First-principles data

the SrPd2ZnAl(100) surface (I-4m2, no. 119) (film 8.3 angstroms in thickness) was studied in r²SCAN, where its near-Fermi-level density of states (DOS, window half-width ≈ 0.2 eV) equals 0.473 states/eV per atom.
the MgAgCuIn(110) surface (F-43m, no. 216) (film 9.2 angstroms in thickness) was studied in TM (remark: doubtful), where its near-Fermi-level density of states (DOS, window half-width ≈ 0.2 eV) equals 0.287 states/eV per atom.
Within HSE, the (110) surface of Rh4Pt5Zn (P4/mmm) (3.9 Å film) is found to have a near-Fermi-level density of states (DOS, window half-width ≈ 0.2 eV) of 1.009 states/eV per atom.
Within HSE03, Cu8In (I4/mmm, no. 139) is found to have a near-Fermi-level density of states (DOS, window half-width ≈ 0.2 eV) of 0.250 states/eV per atom.
Y3Pt2AuZn3 (P-62m, no. 189) was studied in OFR2, where its near-Fermi-level density of states (DOS, window half-width ≈ 0.2 eV) equals 0.684 states/eV per atom.
Within HSE, the Au2AgCuIn(11-20) surface (R3m, no. 160) (film 7.4 angstroms in thickness) (remark: doubtful) is found to have a near-Fermi-level density of states (DOS, window half-width ≈ 0.2 eV) of 0.286 states/eV per atom.
A (100)-oriented film of NiAu5 (~13 Å thick ({100} of the parent tetragonal lattice), outermost Au replaced by Ag) was studied in HSEsol+SOC, where its near-Fermi-level density of states (DOS, window half-width ≈ 0.2 eV) equals 0.357 states/eV per atom.
Within r²SCAN, the Hf3Si(111) surface (Pm-3m, no. 221) (film 12.2 angstroms in thickness) is found to have a near-Fermi-level density of states (DOS, window half-width ≈ 0.2 eV) of 0.940 states/eV per atom.
Within GGA-PBEsol, the (010) surface of Ti3Sn (Cmcm) (15.6 Å film) is found to have a near-Fermi-level density of states (DOS, window half-width ≈ 0.2 eV) of 1.189 states/eV per atom.
Ag3Sn (I4/mmm, no. 139) was studied in r2SCAN+D3(BJ)-ATM, where its near-Fermi-level density of states (DOS, window half-width ≈ 0.2 eV) equals 0.270 states/eV per atom and its Fermi-surface average of v_F equals 9.697 10⁵ m/s.
Within r2SCAN+SOC, MgLaPd2Ge2 (P-3m1, no. 164) is found to have a near-Fermi-level density of states (DOS, window half-width ≈ 0.2 eV) of 0.498 states/eV per atom.
Within LDA, a (001) film of Ag8Zn2Ga (about 12 Å thick (on the ordered crystal's own axes), with Au for the outermost Ag) is found to have a near-Fermi-level density of states (DOS, window half-width ≈ 0.2 eV) of 0.352 states/eV per atom.
the MnCo5Ga2(100) surface (I4/mmm, no. 139) (film 10.0 angstroms in thickness) was studied in HISS, where its near-Fermi-level density of states (DOS, window half-width ≈ 0.2 eV) equals 0.215 states/eV per atom, its spin polarisation near the Fermi level equals 15.49 % and its largest atomic spin magnetic moment equals 4.218 Bohr magnetons.
NdNi2Sb2 (P4/nmm, no. 129) was studied in GGA-PBEsol, where its near-Fermi-level density of states (DOS, window half-width ≈ 0.2 eV) equals 1.983 states/eV per atom, its spin polarisation near the Fermi level equals 77.34 % and its largest atomic spin magnetic moment equals 3.308 Bohr magnetons.
the Y3Cu2In3(10-10) surface (P-62m, no. 189) (film 6.5 angstroms in thickness) was studied in LDA (remark: doubtful), where its near-Fermi-level density of states (DOS, window half-width ≈ 0.2 eV) equals 1.083 states/eV per atom.
The (110) surface of Sc2RuCo (P4/mmm) (4.4 Å film) was studied in HISS, where its near-Fermi-level density of states (DOS, window half-width ≈ 0.2 eV) equals 0.311 states/eV per atom and its spin polarisation near the Fermi level equals -13.14 %.